Calculated properties

Formula, System, Method, Remark, net growth per cycle (GPC) of Mo at 200 °C [atoms/nm²], net growth per cycle (GPC) of Si at 200 °C [atoms/nm²]
"thermal ALD of MoSi2 on Si-terminated tetragonal MoSi2(112) from Mo(N(CH3)2)4, then SiH4, then H2", "doses: 10 Pa for 2 s then 100 Pa for 10 s then 100 Pa for 10 s, with 5 s purges", a mean-field microkinetic model on r2SCAN+rVV10//rev-vdW-DF2 (worse than guessing on published processes), "this model missed its lab check; growth from the precursor alone may be false; the model has no sink for the precursor's carbon, so any that stays limits growth; self-limited growth", 1.7, 3.0